[PBEsol] GaAlO3 (space group R3c): D_calc = 5.273 g/cm³, mean nearest-neighbour (NN) spacing = 1.885 angstrom
[PBEsol] orthorhombic FeNbO4 (iron niobium oxide) (space group Cmmm), (001)-layered antiferromagnetic order: D_calc = 5.401 g/cm³, mean nearest-neighbour (NN) spacing = 1.978 angstrom
[HSE06@PBE] monoclinic LaYTaNbO8 (space group P2), -0.75% (001) biaxial strain: calculated E_g^dir = 5.739 eV
[PBEsol] RuCuAl4 (space group P4/mmm): electronic DOS in a window of about ±0.2 eV centered on the Fermi energy = 0.359 states/eV per atom
[TPSS] HfZrTi2O8 (space group Pmm2): calculated energy gap = 2.40 eV
[HSE06@PBE] trigonal YInN2 (yttrium indium nitride) (space group P-3m1), under 6 GPa pressure: calculated E_g^dir = 2.095 eV
[r2SCAN] orthorhombic HgBe3S2Se2 (space group Pmm2), -2% (010) biaxial strain: conduction-band effective mass = 0.31 m_0
[rVV10] monoclinic TaPtS2Se2 (space group C2/m): formation energy per atom = -0.54 eV per atom
[r2SCAN] K2ZnC2O6 (space group R-3m): conduction-band effective mass = 0.64 m_0
[LAK] PtPdCo2Si4 (space group Pm): DOS at E_F = 0.150 states/eV per atom
[PBE] trigonal Ge9Si7 (space group P3m1), +1% (10-10) biaxial strain: atomic volume = 22.5 A^3/atom
[MACE-MPA-0 (machine-learned potential)] B2 LuHg: polycrystalline shear modulus in the Voigt-Reuss-Hill approximation = 29.89 GPa, Hill-averaged Young's modulus = 78.64 GPa, second-order elastic constant C11 = 97.09 GPa, second-order elastic constant C12 = 57.97 GPa, second-order elastic constant C44 = 39.72 GPa, Poisson's ratio (Hill) = 0.315
[SevenNet-l3i5+D3(BJ) (machine-learned potential)] trigonal W2SeTe3 (space group P3m1), -2.4% (0001) biaxial strain: E(ε) − E(0) = 14.06 meV per atom, mean in-plane stress σ_∥ (positive = tensile) = -4.133 GPa
[r2SCAN] cubic KRbInAgCl6 (space group F-43m): atomic volume = 28.0 A^3/atom
[PBEsol] trigonal CaCuAlSb2 (calcium copper aluminum antimonide) (space group P3m1), -0.75% (0001) biaxial strain: atomic volume = 25.0 A^3/atom
[PBEsol] rhombohedral Ta2Nb3As5 (tantalum niobium arsenide) (space group R-3m): atomic volume = 17.7 A^3/atom